First-principles data

Task: estimate the r²SCAN result for CsPd(SO4)2 [P-1].
Answer: m_h* (2° from a) 2.6 m₀ and hole effective mass m_h* at 2° from [001] 46 m₀

Q: What does r²SCAN give for Ag₃Pt₁₃ [No. 38]?
A: The resistivity–mean free path product along the worst axis is 9.36 ×10⁻¹⁶ Ω m².

Q: What does r2SCAN+rVV10 shifted to the HSE06 gap give for C₄H₄Mo₂N₂O₆ [No. 61]?
A: The index of refraction for a-polarized light (589 nm) is 2.30, the refractive index n_b at 589 nm is 2.19 and the n (E ∥ c, λ = 589 nm) is 2.22.

Task: estimate the r²SCAN result for InBiTeO₆ [No. 163].
Answer: In NQCC (absolute value) 155 MHz, highest nuclear quadrupole resonance frequency of indium 25.9 MHz, Te-site V_zz 2.98 ×10²¹ V/m², EFG asymmetry (Te) 0.00, O-site V_zz 10.6 ×10²¹ V/m² and EFG asymmetry (O) 0.89

Task: estimate the r²SCAN result for Co₂ScSiB [No. 107].
Answer: occupation n_3d per Sc atom 1.9, occupied Sc 3d band center relative to the Fermi level -2.62 eV, occupation n_3d per Co atom 7.9, occupied Co 3d band center relative to the Fermi level -2.15 eV, occupation n_3p per Si atom 3.0 and occupied Si 3p band center relative to the Fermi level -4.03 eV

Q: What does r²SCAN give for Cr₄MoSc [No. 216]?
A: The elastic constant C11 is 303 GPa, the elastic constant C12 is 173 GPa and the elastic constant C44 is 86.4 GPa.

Task: estimate the r²SCAN result for Pd₁₄MnTi [No. 123].
Answer: plasma frequency 4.26 eV, Fermi velocity v_F (rms) 3.56 ×10⁵ m/s, ρ_0λ product 11.7 ×10⁻¹⁶ Ω m², minimum plasma frequency 3.83 eV, maximum Drude plasma frequency 4.46 eV and figure of merit ρλ along the optimal transport axis 11.0 ×10⁻¹⁶ Ω m²

Q: What does r2SCAN+rVV10 give for OsRb₂Br₅Cl [No. 107]?
A: The magnetic moment per atom is 0.00 μB per atom.

Q: What does r²SCAN give for SnZn₂Rh₄Zr [No. 123] (remark: metallic, and in good metals electrons carry most of the heat)?
A: The ratio of bulk modulus to shear modulus is 2.89, the longitudinal acoustic velocity is 5.20 km/s, the speed of sound (transverse waves) is 2.53 km/s, the mean sound velocity v_m is 2.84 km/s, the Debye temperature is 342 K and the glass limit of κ_lat is 0.93 W/(m K).

Task: estimate the r²SCAN result for Sn₂IrLa₈ [No. 12].
Answer: theoretical band gap E_g 0.00 eV

Task: estimate the r2SCAN+SOC result for MoLu₂Ba₃O₉ [No. 164].
Answer: bandgap (r2SCAN, SOC included) 1.74 eV

Q: What does r²SCAN give for Cu₄Y₃Ge₂ [No. 189]?
A: The occupation n_4p per Ge atom is 3.3 and the occupied Ge 4p band center relative to the Fermi level is -2.24 eV.